Computed values

* ZrRuCu (Cmcm): DFT (r2SCAN) r2SCAN logarithmically averaged phonon energy ħω_log 13.0 meV, defect-free London length λ_L with the r2SCAN functional 53 nm, coherence length ξ of the defect-free superconductor calculated with the r2SCAN functional 293 nm, spread of SC gap Δ(k) over the FS, r2SCAN 62 %, electron–phonon coupling constant times mean square phonon energy in r2SCAN 124 meV², depairing current density J_d of the defect-free crystal 12.1 MA/cm²
* Sn2Se3 (P-3m1): DFT (r2SCAN) r2SCAN logarithmically averaged phonon energy ħω_log 8.2 meV, defect-free London length λ_L with the r2SCAN functional 101 nm, coherence length ξ of the defect-free superconductor calculated with the r2SCAN functional 133 nm, spread of SC gap Δ(k) over the FS, r2SCAN 59 %, electron–phonon coupling constant times mean square phonon energy in r2SCAN 81 meV²
* Ti2InC MAX phase: DFT (r2SCAN) r2SCAN logarithmically averaged phonon energy ħω_log 31.0 meV, electron–phonon coupling constant times mean square phonon energy in r2SCAN 220 meV²
* ordered Hf0.75Zr0.25N (R-3m): DFT (r2SCAN) r2SCAN logarithmically averaged phonon energy ħω_log 24.3 meV, defect-free London length λ_L with the r2SCAN functional 34 nm, coherence length ξ of the defect-free superconductor calculated with the r2SCAN functional 56 nm, spread of SC gap Δ(k) over the FS, r2SCAN 48 %, electron–phonon coupling constant times mean square phonon energy in r2SCAN 1156 meV²
* Ti2NbO (Cmmm): DFT (r2SCAN) r2SCAN logarithmically averaged phonon energy ħω_log 25.3 meV, electron–phonon coupling constant times mean square phonon energy in r2SCAN 244 meV²
* Bi3Te4 (R-3m): DFT (r2SCAN) r2SCAN logarithmically averaged phonon energy ħω_log 4.5 meV, defect-free London length λ_L with the r2SCAN functional 94 nm, coherence length ξ of the defect-free superconductor calculated with the r2SCAN functional 53 nm, spread of SC gap Δ(k) over the FS, r2SCAN 34 %, electron–phonon coupling constant times mean square phonon energy in r2SCAN 57 meV²
* Ti3Co3Al (Cmcm): DFT (r2SCAN) r2SCAN logarithmically averaged phonon energy ħω_log 18.0 meV, intrinsic London penetration depth 77 nm, coherence length ξ of the defect-free superconductor calculated with the r2SCAN functional 569 nm, electron–phonon coupling constant times mean square phonon energy in r2SCAN 206 meV²
* LaPt8As2 (C2/m): DFT (r2SCAN) r2SCAN logarithmically averaged phonon energy ħω_log 8.8 meV, defect-free London length λ_L with the r2SCAN functional 68 nm, coherence length ξ of the defect-free superconductor calculated with the r2SCAN functional 3681 nm, electron–phonon coupling constant times mean square phonon energy in r2SCAN 53 meV²
* ScHf2Sn (Cmcm): DFT (r2SCAN) r2SCAN logarithmically averaged phonon energy ħω_log 13.6 meV, electron–phonon coupling constant times mean square phonon energy in r2SCAN 90 meV²
* La5AsS4 (I4/mmm): DFT (r2SCAN) r2SCAN logarithmically averaged phonon energy ħω_log 14.4 meV, electron–phonon coupling constant times mean square phonon energy in r2SCAN 108 meV²
* Pr3Pt8Ga3 (Immm): DFT (r2SCAN) r2SCAN logarithmically averaged phonon energy ħω_log 5.8 meV, defect-free London length λ_L with the r2SCAN functional 78 nm, coherence length ξ of the defect-free superconductor calculated with the r2SCAN functional 103 nm, spread of SC gap Δ(k) over the FS, r2SCAN 31 %, λ⟨ω²⟩ 67 meV²
* Hf4N3 (C2/m): DFT (r2SCAN) r2SCAN logarithmically averaged phonon energy ħω_log 22.5 meV, defect-free London length λ_L with the r2SCAN functional 58 nm, coherence length ξ of the defect-free superconductor calculated with the r2SCAN functional 375 nm, spread of SC gap Δ(k) over the FS, r2SCAN 45 %, electron–phonon coupling constant times mean square phonon energy in r2SCAN 609 meV²
* AuCu3-type ScIn3: DFT (r2SCAN) r2SCAN logarithmically averaged phonon energy ħω_log 12.5 meV, defect-free London length λ_L with the r2SCAN functional 39 nm, coherence length ξ of the defect-free superconductor calculated with the r2SCAN functional 574 nm, spread of SC gap Δ(k) over the FS, r2SCAN 17 %, electron–phonon coupling constant times mean square phonon energy in r2SCAN 127 meV²
* Ti6C5 (C2/m): DFT (r2SCAN) r2SCAN logarithmically averaged phonon energy ħω_log 49.2 meV, electron–phonon coupling constant times mean square phonon energy in r2SCAN 749 meV²
* HfCuSiAs (P4/nmm): DFT (r2SCAN) r2SCAN logarithmically averaged phonon energy ħω_log 22.9 meV, electron–phonon coupling constant times mean square phonon energy in r2SCAN 153 meV²
* YPd2In (Fm-3m): DFT (r2SCAN) r2SCAN logarithmically averaged phonon energy ħω_log 7.1 meV, defect-free London length λ_L with the r2SCAN functional 43 nm, coherence length ξ of the defect-free superconductor calculated with the r2SCAN functional 454 nm, spread of SC gap Δ(k) over the FS, r2SCAN 49 %, electron–phonon coupling constant times mean square phonon energy in r2SCAN 55 meV²